When a two-atom system of uncharged Fe and Te in free space (lowest electronic state found, spin-unrestricted) is calculated with scalar-relativistic r2SCAN, the net number of unpaired spins (0.7 Å apart) is 2, the net number of unpaired spins (0.8 Å apart) is 0.00, the net number of unpaired spins (0.9 Å apart) is 0.00, the net number of unpaired spins (1 Å apart) is 2, the net number of unpaired spins (1.1 Å apart) is 2 and the net number of unpaired spins (1.2 Å apart) is 2.
We ran scalar-relativistic r2SCAN on an isolated pair of neutral Mn and Re atoms (lowest electronic state found, spin-unrestricted) and found that its net number of unpaired spins (0.7 Å apart) is 2, its net number of unpaired spins (0.8 Å apart) is 2, its net number of unpaired spins (0.9 Å apart) is 2, its net number of unpaired spins (1 Å apart) is 2, its net number of unpaired spins (1.1 Å apart) is 2 and its net number of unpaired spins (1.2 Å apart) is 2.
When a two-atom system of uncharged Cl and Ga in free space (lowest electronic state found, spin-unrestricted) is calculated with scalar-relativistic r2SCAN, the net number of unpaired spins (1.1 Å apart) is 0.00, the net number of unpaired spins (1.2 Å apart) is 0.00, the net number of unpaired spins (1.3 Å apart) is 0.00, the net number of unpaired spins (1.4 Å apart) is 0.00, the net number of unpaired spins (1.5 Å apart) is 0.00 and the net number of unpaired spins (1.6 Å apart) is 0.00.
When a two-atom system of uncharged Li and Mn in free space (lowest electronic state found, spin-unrestricted) is calculated with scalar-relativistic ωB97M-V (remark: unlike r2SCAN's), the net number of unpaired spins (0.45 Å apart) is 2, the net number of unpaired spins (0.5 Å apart) is 2, the net number of unpaired spins (0.6 Å apart) is 2, the net number of unpaired spins (0.7 Å apart) is 2, the net number of unpaired spins (0.8 Å apart) is 2 and the net number of unpaired spins (0.9 Å apart) is 2.
When a two-atom system of uncharged Xe and Pt in free space (lowest electronic state found, spin-unrestricted) is calculated with scalar-relativistic MP2 (remark: unlike r2SCAN's), the net number of unpaired spins (0.7 Å apart) is 2.
When a two-atom system of uncharged S and Ti in free space (lowest electronic state found, spin-unrestricted) is calculated with scalar-relativistic Hartree-Fock (remark: unlike r2SCAN's), the net number of unpaired spins (0.35 Å apart) is 2, the net number of unpaired spins (0.4 Å apart) is 2, the net number of unpaired spins (0.45 Å apart) is 2, the net number of unpaired spins (0.5 Å apart) is 2, the net number of unpaired spins (1.1 Å apart) is 4 and the net number of unpaired spins (1.3 Å apart) is 0.00.
When a two-atom system of uncharged Ar and Ca in free space (lowest electronic state found, spin-unrestricted) is calculated with scalar-relativistic r2SCAN, the net number of unpaired spins (1.5 Å apart) is 0.00, the net number of unpaired spins (1.6 Å apart) is 0.00, the net number of unpaired spins (1.8 Å apart) is 0.00, the net number of unpaired spins (2 Å apart) is 0.00, the net number of unpaired spins (2.2 Å apart) is 0.00 and the net number of unpaired spins (2.4 Å apart) is 0.00.
When an isolated pair of neutral Co and Ag atoms (lowest electronic state found, spin-unrestricted) is calculated with scalar-relativistic r2SCAN, the net number of unpaired spins (0.3 Å apart) is 0.00, the net number of unpaired spins (0.35 Å apart) is 0.00, the net number of unpaired spins (0.4 Å apart) is 0.00, the net number of unpaired spins (0.45 Å apart) is 0.00, the net number of unpaired spins (0.6 Å apart) is 0.00 and the net number of unpaired spins (0.7 Å apart) is 0.00.
We ran scalar-relativistic CCSD(T) on a two-atom system of uncharged C and La in free space (lowest electronic state found, spin-unrestricted) (remark: unlike r2SCAN's) and found that its net number of unpaired spins (0.25 Å apart) is 1.
We ran scalar-relativistic LDA on an isolated pair of neutral Se and Y atoms (lowest electronic state found, spin-unrestricted) (remark: unlike r2SCAN's) and found that its net number of unpaired spins (1.4 Å apart) is 1 and its net number of unpaired spins (1.5 Å apart) is 1.
We ran scalar-relativistic r2SCAN on a two-atom system of uncharged Lu and Pt in free space (lowest electronic state found, spin-unrestricted) and found that its net number of unpaired spins (1.8 Å apart) is 1 and its net number of unpaired spins (2 Å apart) is 1.
When a two-atom system of uncharged Tc and Cs in free space (lowest electronic state found, spin-unrestricted) is calculated with scalar-relativistic r2SCAN (remark: spin-contaminated, so the true ground state's may differ), the net number of unpaired spins (0.5 Å apart) is 0.00, the net number of unpaired spins (1.8 Å apart) is 0.00, the net number of unpaired spins (2 Å apart) is 0.00 and the net number of unpaired spins (2.2 Å apart) is 2.
When an isolated pair of neutral P and Tl atoms (lowest electronic state found, spin-unrestricted) is calculated with scalar-relativistic CCSD(T) (remark: unlike r2SCAN's), the net number of unpaired spins (0.5 Å apart) is 0.00, the net number of unpaired spins (0.6 Å apart) is 2 and the net number of unpaired spins (2 Å apart) is 0.00.
We ran scalar-relativistic MP2 on a two-atom system of uncharged Cr and Te in free space (lowest electronic state found, spin-unrestricted) (remark: unlike r2SCAN's) and found that its net number of unpaired spins (1.1 Å apart) is 0.00, its net number of unpaired spins (1.2 Å apart) is 0.00, its net number of unpaired spins (1.5 Å apart) is 2 and its net number of unpaired spins (1.6 Å apart) is 2.
When a two-atom system of uncharged Ca and Cd in free space (lowest electronic state found, spin-unrestricted) is calculated with scalar-relativistic r2SCAN, the net number of unpaired spins (3.25 Å apart) is 0.00.
When an isolated pair of neutral Zn and Pd atoms (lowest electronic state found, spin-unrestricted) is calculated with scalar-relativistic PBE0 (remark: unlike r2SCAN's), the net number of unpaired spins (0.3 Å apart) is 2.
When an isolated pair of neutral Li and I atoms (lowest electronic state found, spin-unrestricted) is calculated with scalar-relativistic r2SCAN, the net number of unpaired spins (0.9 Å apart) is 0.00, the net number of unpaired spins (1 Å apart) is 0.00, the net number of unpaired spins (1.1 Å apart) is 0.00, the net number of unpaired spins (1.2 Å apart) is 0.00, the net number of unpaired spins (1.3 Å apart) is 0.00 and the net number of unpaired spins (1.4 Å apart) is 0.00.
When a two-atom system of uncharged Ne and Ti in free space (lowest electronic state found, spin-unrestricted) is calculated with scalar-relativistic LDA (remark: unlike r2SCAN's), the net number of unpaired spins (0.125 Å apart) is 0.00, the net number of unpaired spins (0.15 Å apart) is 0.00 and the net number of unpaired spins (1.8 Å apart) is 2.
When a two-atom system of uncharged Mg and Sb in free space (lowest electronic state found, spin-unrestricted) is calculated with scalar-relativistic r2SCAN, the net number of unpaired spins (0.2 Å apart) is 1, the net number of unpaired spins (0.25 Å apart) is 1, the net number of unpaired spins (0.3 Å apart) is 3, the net number of unpaired spins (0.35 Å apart) is 1, the net number of unpaired spins (0.45 Å apart) is 1 and the net number of unpaired spins (0.5 Å apart) is 1.
When a two-atom system of uncharged Sc and Cs in free space (lowest electronic state found, spin-unrestricted) is calculated with scalar-relativistic r2SCAN, the net number of unpaired spins (1.3 Å apart) is 4, the net number of unpaired spins (1.4 Å apart) is 4, the net number of unpaired spins (1.6 Å apart) is 2, the net number of unpaired spins (1.8 Å apart) is 2, the net number of unpaired spins (2 Å apart) is 2 and the net number of unpaired spins (2.2 Å apart) is 2.
When an isolated pair of neutral Ag and I atoms (lowest electronic state found, spin-unrestricted) is calculated with scalar-relativistic r2SCAN (remark: spin-contaminated, so the true ground state's may differ), the net number of unpaired spins (0.7 Å apart) is 0.00 and the net number of unpaired spins (0.9 Å apart) is 0.00.
When a two-atom system of uncharged Rb and Sb in free space (lowest electronic state found, spin-unrestricted) is calculated with scalar-relativistic Hartree-Fock (remark: unlike r2SCAN's), the net number of unpaired spins (0.5 Å apart) is 6 and the net number of unpaired spins (0.7 Å apart) is 2.
When an isolated pair of neutral Cl and Xe atoms (lowest electronic state found, spin-unrestricted) is calculated with scalar-relativistic r2SCAN, the net number of unpaired spins (1.3 Å apart) is 1, the net number of unpaired spins (1.4 Å apart) is 1, the net number of unpaired spins (1.5 Å apart) is 1, the net number of unpaired spins (1.6 Å apart) is 1, the net number of unpaired spins (1.8 Å apart) is 1 and the net number of unpaired spins (2 Å apart) is 1.
When a two-atom system of uncharged Se and Sn in free space (lowest electronic state found, spin-unrestricted) is calculated with scalar-relativistic LDA (remark: unlike r2SCAN's), the net number of unpaired spins (0.3 Å apart) is 0.00, the net number of unpaired spins (0.45 Å apart) is 2 and the net number of unpaired spins (0.5 Å apart) is 2.